SrHg₂In₂ (I4/mmm) / PBEsol + SOC / superconducting Tc for a Coulomb pseudopotential of 0.10: 0.72 K / superconducting Tc for a Coulomb pseudopotential of 0.16: 0.20 K
CaGeSeO₆ (P-31c), T = 300 K / DFT (r2SCAN) / lattice thermal conductivity (kL): 13 W m⁻¹ K⁻¹ / κ_lat without phonon-isotope scattering: 13 W m⁻¹ K⁻¹ / lattice thermal conductivity at a grain size of 100 nm: 8.5 W m⁻¹ K⁻¹ / lattice thermal diffusivity αL: 5.3 mm²/s / constant-volume volumetric heat capacity ρc_v: 2.50 MJ/(m³ K) / heat-capacity-weighted anharmonic phonon linewidth as a percentage of frequency: 0.96
Ca₂(SO₃)(SO₄) (P-1), n-type conduction / HSE06 + SOC / thermoelectric power (TEP) at 900 K with doping of 1e+18 per cubic centimetre: -762 μV K⁻¹ / thermoelectric power (TEP) at 900 K with doping of 1e+19 per cubic centimetre: -564 μV K⁻¹ / thermoelectric power (TEP) at 900 K with doping of 1e+20 per cubic centimetre: -366 μV K⁻¹ / thermoelectric power (TEP) at 900 K with doping of 1e+21 per cubic centimetre: -171 μV K⁻¹
BaFe2O4 (Cmc21) / r²SCAN+U / average linear thermal expansivity at T = 300 K: 9.4 ×10⁻⁶ K⁻¹ / mean αL (300–1000 K): 10.5 ×10⁻⁶ K⁻¹ / mean linear CTE at 300 K (full QHA): 9.8 ×10⁻⁶ K⁻¹ / average Gruneisen parameter at 300 K: 0.94 / isochoric temperature derivative of pressure at 300 K: 2.0 MPa/K / ZPE-induced relative change in equilibrium volume: 0.61 % of volume